At the r2SCAN meta-GGA level, a (110)-oriented surface of PtAgCu2 in Pmm2 (d_slab = 8.8 Å) shows a γ_surf of 1.28 J m-2.

At the DFT (PBEsol) level, the (100) surface of SiO2 in Pna21 (10.3 Å film) (remark: doubtful: it includes the strain energy of another functional's geometry) shows a γ_surf of 2.04 J m-2. Measurements on SiO2 (phase not stated) find a mean surface energy of 0.287 J/m² (surface free energy in vacuo).

At the DFT (PBE) level, a (110)-oriented surface of α-CuInSe2 (d_slab = 6.2 Å) shows a γ_surf of 0.30 J m-2.

According to r2SCAN meta-GGA, a (11-20)-oriented surface of ferroelectric LiNbO3 in R3c (d_slab = 7.8 Å) has a γ_surf of 1.30 J m-2.

At the WC level, a (001)-oriented surface of B1 TaC (d_slab = 4.5 Å) (remark: doubtful: it includes the strain energy of another functional's geometry) shows a γ_surf of 2.01 J m-2. Experiment gives TaC (phase not stated) a mean surface energy of 1.29 J/m² (1373 K).

According to r2SCAN meta-GGA, a (110)-oriented surface of CoNiGeSi in Pmm2 (d_slab = 4.4 Å) (remark: doubtful: the cells may differ in a second way, such as a distortion that only some of them made, so their differences needn't come from the stated change) has a γ_surf of 1.13 J m-2.

At the PET-OMAD-S (machine-learned potential) level, a (10-10)-oriented surface of hexagonal CdTe (d_slab = 12.1 Å) shows a γ_surf of 0.23 J m-2.

At the optB86b-vdW level, the (100) surface of BiSbSe3 in Pnma (17.4 Å film) (remark: doubtful: it includes the strain energy of another functional's geometry) shows a γ_surf of 0.25 J m-2.

According to MACE-MPA-0 (machine-learned potential), a (100)-oriented surface of FeB-type HfSi (d_slab = 3.4 Å) has a γ_surf of 2.24 J m-2.

According to r2SCAN meta-GGA, a (0001)-oriented surface of D019 Fe3Ga (d_slab = 6.2 Å) (remark: doubtful: it includes the strain energy of another functional's geometry) has a γ_surf of 1.87 J m-2.

At the r2SCAN meta-GGA level, a (001)-oriented surface of TiO2(B) in C2/m (d_slab = 12.5 Å) shows a γ_surf of 0.63 J m-2. Measurements on TiO2 (rutile, P42/mnm) find a mean surface energy of 2.2 J/m² (anhydrous surface).

At the DFT (PBE) level, a (10-10)-oriented surface of MgTe in P6422 (d_slab = 6.5 Å) shows a γ_surf of 0.30 J m-2.

According to DFT (PBE), a (11-20)-oriented surface of ordered GaP0.5Sb0.5 in R3m (d_slab = 4.0 Å) (remark: doubtful: it includes the strain energy of another functional's geometry) has a γ_surf of 0.35 J m-2.

According to DFT-LDA, a (010)-oriented surface of TaNSe in P21/c (d_slab = 5.7 Å) has a γ_surf of 1.13 J m-2.

At the DFT (PBEsol) level, the (010) surface of Si2As2O in Cmc21 (12.6 Å film) shows a γ_surf of 0.66 J m-2.

According to DFT (PBE), the (100) surface of HfNi2Si2 in I4/mmm (9.3 Å film) (remark: doubtful: it includes the strain energy of another functional's geometry) has a γ_surf of 2.21 J m-2.